the gas-phase reaction Ru(CO)4(NMe3) → Ru(CO)3(NMe3) + CO was studied in a collision-limit estimate on ωB97M(2)//PBE0-D3(BJ) (remark: not checked against measurements), where its log10 of an upper bound on the high-pressure rate constant in s⁻¹ (200 °C) equals 5.7, its log10 of an upper bound on the high-pressure rate constant in s⁻¹ (300 °C) equals 8.0 and its log10 of an upper bound on the high-pressure rate constant in s⁻¹ (400 °C) equals 9.6. Within RPBE, ruthenium at the Σ11 (332)[1-10] symmetric tilt boundary of body-centered cubic Mo (Γ = 1/0.93 atoms/nm²) (remark: only its sign in r2SCAN was checked against measurements) is found to have a Rice-Wang change in the work of separation per solute atom (negative if embrittling) (solute at its most stable site on either fracture surface) of 0.42 eV. interstitial H near the interface of SiO2 on the polar faces of 4H-SiC (1.1 Å into the amorphous SiO2 from interface 2, the C face, (000-1), of 4H-SiC against SiO2, bonded to 1 O at charge +1, bonded to 1 O at charge -1) was studied in DFT-HSE06 (remark: one site in one model), where its net spin moment (charge state 0) equals 1 μB, its length of the H atom's shortest bond, to Si (charge state 0) equals 1.465 Å, its intrinsic atomic orbital (IAO) charge of the H atom (charge state 0) equals -0.21 e and its largest Hirshfeld spin of one atom, on C (charge state 0) equals 0.57 μB. A silicon vacancy adjacent to a lithium interstitial (V(Si)–Li(i)) in alpha-quartz silica (charge -2, spin 1/2, about C1 symmetry, nucleus: O with 2 Si at 1.60 to 1.65 Å, 4.83 Å from the atom with the most spin) was studied in r²SCAN on HSE06 geometries (remark: HSE06, which gave the structure, may spread the hole too far), where its quadrupole coupling eQVzz/h of ¹⁷O equals -5.34 MHz and its net spin on the atom (in its Voronoi cell) equals 0.014 electrons. C on Ga's site in CuAu-ordered GaAlAs2 (P-4m2) (an ordered alloy) was studied in r²SCAN with HSE06 band edges (remark: this method missed its lab check on levels), where its zero phonon line (hole capture at charge 0) equals 1.13 eV, its relaxation energy (hole capture at charge 0) equals 0.13 eV, its mean phonon energy (hole capture at charge 0) equals 31 meV, its lower bound on the Huang Rhys factor (hole capture at charge 0) equals 4.3, its classical barrier to nonradiative capture (hole capture at charge 0) equals 1.86 eV and its emission width at 300 K (hole capture at charge 0) equals 0.21 eV. Within HSE06 on r²SCAN geometries, an In atom (bonded to 6 O; 3.08 Å from the defect) at interstitial H (charge +1; as a hydroxyl; nearest metals Ga at 2.4 Å, Zn at 2.4 Å, In at 3.1 Å, Ga at 3.3 Å and Ga at 3.3 Å) in amorphous InGaZnO4 of low density (5.24 g/cm³) (remark: such values missed their lab check, which had only other elements; a learned potential made the glass) is found to have a quadrupole coupling C_Q of ¹¹⁵In of -209 MHz. An O atom (bonded to 4 Zn; 3.89 Å from the defect) at interstitial H (charge -1; as a hydroxyl; nearest metals Ga at 2.4 Å, Ga at 2.5 Å, Zn at 2.5 Å, Ga at 2.7 Å and Ga at 2.9 Å) in amorphous ternary oxide containing gallium and zinc in a mole ratio of 1 to 1 was studied in DFT-r2SCAN (remark: such values missed their lab check; a learned potential made the glass; metals trap two of the electrons, and in HSE06 such forms are almost never as stable as charge +1; includes a lasting rearrangement of the glass; the sign means little, as η is near 1), where its quadrupole coupling C_Q of ¹⁷O equals 1.58 MHz and its field-gradient asymmetry η equals 0.95. Within r²SCAN+rVV10, a 6-atom Co cluster on Ta(110) (unreacted with the surface) (remark: this method missed its lab check; its magnetic state differs between methods) is found to have an energy of the heaped or upright form less the flat-lying form of 1.09 eV. Within optB88-vdW//rev-vdW-DF2, CH3NCH2 on the Si-terminated (111) surface of CoSi2 (remark: the same calculation in rev-vdW-DF2 missed its lab check) is found to have an adsorption energy (negative if bound) of -1.47 eV and a formation energy (against CH4(g), NH3(g) and H2(g)) of 1.58 eV. Within r²SCAN+rVV10, a shorted capacitor of polar (Pca21) Hf0.5Zr0.5O2 (001) between Ta(001) electrodes (8 cation planes thick, ordered alloy, bcc Ta strained to fit the film, abrupt single-domain model, polarization counted from cubic fluorite) (remark: this method missed its lab check; includes any change in the interface's bonding) is found to have a change in the electron barrier on polarization switching (pointing away from the electrode minus toward it) of 0.35 eV, a change in the electron barrier on polarization switching (pointing away from the electrode minus toward it, scaled to a thick film) of 0.38 eV and an effective screening length of 0.030 Å. Within r²SCAN (VASP), Y on Ru's site at the intrinsic stacking fault on (111) in ruthenium (Fm-3m, no. 225) (remark: this method missed its lab check) is found to have a change in the fault energy per 1% of sites (estimated for a dilute random solution) of 30.0 mJ/m². the protonolysis reaction Ga(C2H5)3(g) + HCl(g) → Ga(C2H5)2Cl(g) + C2H6(g) was studied in ωB97X-D3(BJ), where its activation entropy at 298 K and 1 bar (from separated reactants, singlet path) equals -144.1 J/(mol K) and its zero-point contribution to the activation enthalpy (from separated reactants, singlet path) equals 3.2 kJ/mol. Within LDA on r²SCAN+rVV10 geometries, the 180° domain wall on (010) in polar orthorhombic (Pca21) HfO2 (with the tetragonal pattern reversed and the polar layers in register, which is locally Pbca, strained across the polar axis by +3% along a and 0% along b) (remark: not checked against measurements) is found to have a wall energy of -17.7 mJ/m² and a barrier for the whole wall to move one step (with oxygen crossing the cation plane) of 226.7 mJ/m². monoclinic P21/c ZrO2 with 6.25% Si substitution on the cation sublattice and 3.12% uncompensated vacancies on the O sublattice (0 GPa, Zr30Si2O62 quasirandom supercell, single configuration) was studied in DFT-r2SCAN (remark: not checked against measurements), where its mean static permittivity (at fixed strain) equals 20.5, its mean optical permittivity equals 5.19, its lowest principal static permittivity (at fixed strain) equals 16.7, its middle principal static permittivity (at fixed strain) equals 20.1 and its highest principal static permittivity (at fixed strain) equals 24.7. the reaction CH3Cl* → CH3* + Cl* on Si-terminated NiSi2(111) was studied in optB88-vdW//rev-vdW-DF2 (remark: not checked against measurements), where its reaction energy (each species adsorbed separately) equals -2.15 eV. An O atom (bonded to 4 In; 2.66 Å from the defect) at interstitial H (charge -1; as H on metal; nearest metals In at 1.8 Å, In at 2.2 Å, Ga at 2.6 Å, In at 2.8 Å and In at 3.4 Å) in a-In–Ga–Zn–O with cation ratio In:Ga:Zn = 3:1:1 was studied in LAK on r²SCAN geometries (remark: such values missed their lab check; a learned potential made the glass; usually not the lowest form at this charge; includes a lasting rearrangement of the glass), where its quadrupole coupling C_Q of ¹⁷O equals 3.05 MHz. A carbon vacancy adjacent to a hydrogen interstitial (V(C)–H(i)) in 4H-silicon carbide (4H polytype, charge 0, spin 1/2, on the quasi-cubic site of C, about Cs symmetry, nucleus: Si with 4 C at 1.87 to 1.90 Å, 3.02 Å from the atom with the most spin, mean of 2 alike) was studied in PBEsol on HSE06 geometries (remark: the isotropic part lacks core polarization), where its isotropic ²⁹Si hyperfine coupling a equals -16.0 MHz and its axial ²⁹Si hyperfine coupling b (A∥ = a + 2b) equals -1.58 MHz. Within DFT-HSE06, a phosphorus interstitial (P(i)) in zinc-blende ZnTe (remark: a lower state may be missing; a further charge may be stable; this method missed its lab check) is found to have a highest stable charge of 1 e and a lowest stable charge of -1 e. Within B2GP-PLYP-D3(BJ)//ωB97X-D3(BJ), the gas-phase dissociation EtCOOH → CH3CH2CO2 + H (parent molecule: propionic acid) (remark: not checked against measurements) is found to have a bond dissociation energy at 0 K of 4.63 eV. Within transition-state theory on HSE06-D3(BJ)//r²SCAN+rVV10, (cyclopentadienyl)trimethoxohafnium adsorbed on amorphous Al2O3 surface with an OH density of 7.2 nm⁻² (lateral cell area: 1.11 nm²) (remark: not checked against measurements; one patch of a glass that a learned potential made; the slab has a lower form) is found to have a Arrhenius activation energy of molecular desorption (250 °C) of 1.85 eV, a log10 of the rate constant of molecular desorption in s⁻¹ (150 °C) of 0.7, a log10 of the rate constant of molecular desorption in s⁻¹ (250 °C) of 5.0, a log10 of the rate constant of molecular desorption in s⁻¹ (350 °C) of 7.8 and a log10 of the rate constant of molecular desorption in s⁻¹ (450 °C) of 9.9. single Cu atom on freestanding graphene with an alternating N/O-substituted divacancy of 4 rim atoms was studied in rev-vdW-DF2 on r²SCAN+rVV10 geometries (remark: the same calculation in r2SCAN+rVV10 missed its lab check), where its binding energy (at its deepest site, against the free atom, positive if bound) equals 2.49 eV, its energy relative to the free atom (at the transition state for passing through) equals -2.45 eV, its energy relative to an adatom on the pristine sheet (at its deepest site) equals -2.11 eV and its energy relative to an adatom on the pristine sheet (at the transition state for passing through) equals -2.06 eV. cobalt impurity at the CSL Σ5 (210)[001] symmetric tilt boundary in fcc copper (most open Cu substitutional site, solute coverage 1/0.86 nm⁻²) was studied in DFT-r2SCAN (remark: this method missed its lab check), where its segregation energy from a substitutional site in bulk Cu (negative if bound) equals 0.00 eV. Within r²SCAN + defect scattering theory, interstitial B in Ag (Fm-3m) is found to have a residual resistivity in the dilute limit of 6.34 μΩ cm per at.%. Within r²SCAN+rVV10, interstitial Cr in 2H-WS2 (P63/mmc) is found to have a Bader charge of the Cr atom (defect charge +2) of 1.30 e and a Bader charge of the Cr atom (defect charge +1) of 1.11 e.